Computed values

## Ta5Cu (C2/m)
DFT (r2SCAN) results
mean distance from the Ta site to its 12 nearest neighbours: 2.931 Å

## TaNbIr10 (C2/m)
DFT (r2SCAN) results
mean distance from the Ta site to its 12 nearest neighbours: 2.740 Å